Calculations on a 2D sheet of GeTiO3 with DFT-PBEsol yield an average electron effective mass of 3.14 m0. With DFT-r2SCAN, we obtain for Pb2BiNbO6 [Amm2] (-3% (010) biaxial strain) an average electron effective mass of 0.64 m0. Calculations on a 2D sheet of YSnSbS4 (at the lattice parameters of ScSnSbS4) with DFT-r2SCAN (remark: doubtful: differences from other cells or methods may come from unequal k-meshes, smearings or other settings) yield an average electron effective mass of 2.35 m0. Calculations on LaB3O6 (lanthanum metaborate) [C2] with LAK yield an average electron effective mass of 0.84 m0. With DFT-r2SCAN, we obtain for K6ZnTe4 [P6_3mc] an average electron effective mass of 0.31 m0. With mBJ, we obtain for MgSnO3 (magnesium metastannate) [P4mm] an average electron effective mass of 0.34 m0. Calculations on Sr2PbTiO6 [P4/mmm] with DFT-r2SCAN yield an average electron effective mass of 0.22 m0. Calculations on 10H-carborundum [P3m1] (+2.4% [1-100] uniaxial strain) with DFT-r2SCAN yield an average electron effective mass of 0.47 m0. When unstrained SiC (α, P63mc) is measured, the electron mass is 0.6 m_e (averaged effective mass). Calculations on CdHgZn2S4 [P3m1] (+2% (0001) biaxial strain) with DFT-r2SCAN yield an average electron effective mass of 0.14 m0. Calculations on HfSiC2 [P6_3mc] with DFT-PBE yield an average electron effective mass of 0.52 m0. Calculations on Si2P2O [Cmc2_1] (-1% (001) biaxial strain) with TPSS yield an average electron effective mass of 0.45 m0. Calculations on MgZnO2 [Cm] (-1.5% [100] uniaxial strain) with DFT (LDA) yield an average electron effective mass of 0.25 m0.